Computed values

Compound & System & Functional & Remark & Result \\
\hline
amorphous InGaZnO4 & In atom (bonded to 6 O; 3.93 Å from the defect) at an O vacancy (charge +2; the missing O was bonded to 2 In and 1 Ga; nearest metals In at 2.3 Å, In at 2.5 Å, Ga at 3.0 Å, In at 3.2 Å and Ga at 3.4 Å) & LAK on r2SCAN geometries & such values missed their lab check, which had only other elements; a learned potential made the glass & C_Q (e²qQ/h) of ¹¹⁵In 184 MHz \\
amorphous InGaZnO_x (In/Ga/Zn molar ratio 2/1/1) & In atom (bonded to 5 O at 2.13 to 2.31 Å), defect-free quenched configuration #5 & LAK on r2SCAN geometries & such values missed their lab check, which had only other elements; a learned potential made the glass & C_Q (e²qQ/h) of ¹¹⁵In 98 MHz \\
amorphous In$_2$O$_3$ & In atom (bonded to 5 O; 3.67 Å from the defect) at interstitial H (charge -1; as a hydroxyl; nearest metals In at 2.9 Å, In at 2.9 Å, In at 2.9 Å, In at 3.0 Å and In at 3.0 Å) & HSE06 on r2SCAN geometries & such values missed their lab check, which had only other elements; a learned potential made the glass; it may ionize in a larger cell; metals trap two of the electrons, and in HSE06 such forms are almost never as stable as charge +1; includes a lasting rearrangement of the glass & C_Q (e²qQ/h) of ¹¹⁵In 125 MHz \\
amorphous InGaZnO_x (In/Ga/Zn molar ratio 10/1/1) & In atom (bonded to 6 O; 3.87 Å from the defect) at an O vacancy holding two H (charge +2; as one H on metal and a hydroxyl; the missing O was bonded to 3 In and 1 Zn; nearest metals In at 1.9 Å, In at 2.3 Å, Zn at 2.6 Å, In at 2.8 Å and In at 3.4 Å) & HSE06 on r2SCAN geometries & such values missed their lab check, which had only other elements; a learned potential made the glass & C_Q (e²qQ/h) of ¹¹⁵In -368 MHz \\
amorphous InGaO_x (In/Ga = 2/1) & In atom (bonded to 5 O at 2.07 to 2.43 Å), defect-free quenched configuration #1 & r2SCAN & such values missed their lab check, which had only other elements; a learned potential made the glass & C_Q (e²qQ/h) of ¹¹⁵In -209 MHz; quadrupole asymmetry parameter η 0.69 \\